Simulation summary

AgCNS in Pnnm, Cd_Ag defect, 1 in 8 by r2SCAN meta-GGA → substitution energy 0.8 eV
Zr2MoRh in P4/mmm, Nb substituting for Mo, 1 in 8 by DFT (PBEsol) → substitution energy 0.2 eV
4H-ZnS in P63mc, Te_S defect (site 1 of 2), 1 in 16 by DFT (PBEsol) → substitution energy 1.4 eV
MgLa2MnO6 in R-3, (11-20) surface, 5.5 Å film by HISS → electron affinity 3.9 eV